Calculated properties

With r²SCAN, we obtain for ZnCd2Se3 (I-4m2) (at 3 GPa) a dilatation ΔV/V of -4.673 %.
With r²SCAN, we obtain for ZnRu2V (P4/mmm) (at 4 GPa) a dilatation ΔV/V of -1.614 %.
Calculations on GaIn2N3 (P-3m1) (at 15 GPa) with r²SCAN yield a dilatation ΔV/V of -6.259 %.
Calculations on Sn3Si7 (I-4m2) (at 1.5 GPa) with r²SCAN yield a dilatation ΔV/V of -1.917 %.
Calculations on CdAt2 (R-3m) (at 2 GPa) with HSE06+D3 yield a dilatation ΔV/V of -9.815 %.
With r²SCAN, we obtain for InScN2 (P3m1) (at 8 GPa) a dilatation ΔV/V of -5.454 %.
Calculations on GaInN2 (R-3m) (at 3 GPa) with r²SCAN yield a dilatation ΔV/V of -1.367 %.
Calculations on Sb2S2Se (R-3m) (at 2 GPa) with HSE06+D3 yield a dilatation ΔV/V of -5.718 %.
With HSE06+D3, we obtain for α-tungsten hexachloride (at 2 GPa) a dilatation ΔV/V of -15.77 %.
Calculations on GaAl4N5 (I-4) (at 10 GPa) with r²SCAN yield a dilatation ΔV/V of -4.292 %.
With r²SCAN, we obtain for AlGaP2 (P-4m2) (at 4.5 GPa) a dilatation ΔV/V of -4.467 %.
With r²SCAN, we obtain for NiScF6 (R-3) (at 3 GPa) a dilatation ΔV/V of -9.295 %.
With r²SCAN, we obtain for Sc2PN (P4/mmm) (at 3 GPa) a dilatation ΔV/V of -2.178 %.
Calculations on Al4Cu4Mo3V (I4mm) (at 8 GPa) with r²SCAN yield a dilatation ΔV/V of -4.343 %.
Calculations on beta-titanium tribromide (at 1 GPa) with r2SCAN+D3(BJ) yield a dilatation ΔV/V of -5.362 %.
Calculations on GaIn3PSb3 (R3m) (at 1 GPa) with r²SCAN yield a dilatation ΔV/V of -1.901 %.
Calculations on ZnCd2CaSe4 (R3m) (at 4 GPa) with HSE06 yield a dilatation ΔV/V of -7.137 %.
With r²SCAN, we obtain for GeSi5C5Sn (P3m1) (at 5 GPa) a dilatation ΔV/V of -2.737 %.
Calculations on Sn2RbCsO3 (R-3m) (at 4.5 GPa) with r²SCAN yield a dilatation ΔV/V of -12.68 %.
Calculations on hcp argon (at 8 GPa) with HSE06+D3 yield a dilatation ΔV/V of -44.36 %.
With r²SCAN, we obtain for HgMgS2 (R3m) (at 2 GPa) a dilatation ΔV/V of -3.104 %.
With r2SCAN+D3(BJ), we obtain for Zr3S2Se4 (R3) (at 0.5 GPa) a dilatation ΔV/V of -1.639 %.
With r²SCAN, we obtain for Ag4Au (I4/m) (at 2.5 GPa) a dilatation ΔV/V of -2.057 %.
With r2SCAN+rVV10, we obtain for thallium fluoride (TlF) (P4/nmm) (at 1.5 GPa) a dilatation ΔV/V of -4.957 %.